Task: estimate the DFT (PBE) result for MgS2O7 (magnesium pyrosulfate) in No. 4.
Answer: computed least direct gap 5.49 eV

Task: estimate the HSE06 hybrid DFT result for BaBiO(BO3) in No. 12.
Answer: computed least direct gap 4.94 eV

Q: What does HSE06 hybrid DFT give for Cs2BeSiO4 in No. 44?
A: The computed least direct gap is 6.34 eV.

Task: estimate the HSE06 hybrid DFT result for CsLi2BP2 in No. 139.
Answer: computed least direct gap 2.57 eV

Q: What does r2SCAN meta-GGA give for BaGeF4 in No. 129?
A: The computed least direct gap is 4.52 eV.

Task: estimate the r2SCANh result for K2AgF6 in No. 12.
Answer: computed least direct gap 1.67 eV and density 3.75 g/cm³

Q: What does HSE06 hybrid DFT give for K2Na2OCl2 in No. 139?
A: The computed least direct gap is 3.48 eV.

Q: What does HSE06 hybrid DFT give for ordered Mg0.8Cd0.2S in No. 12?
A: The computed least direct gap is 3.20 eV.

Task: estimate the HSE06 hybrid DFT result for Na2TeI6 in No. 148.
Answer: computed least direct gap 2.60 eV

Q: What does HSE06 hybrid DFT give for TlYSe2 in No. 166?
A: The computed least direct gap is 2.58 eV.

In the lab, LuBO3 (phase not stated) shows a density of 6.9 g/cm³.
Q: What does r2SCANh give for LuBO3 (lutetium borate) in No. 36?
A: The computed least direct gap is 4.57 eV, the density is 7.83 g/cm³ and the energy above competing phases is 193 meV/atom.

Q: What does HSE06 hybrid DFT give for VI2 (vanadium diiodide) in No. 60?
A: The computed least direct gap is 3.11 eV.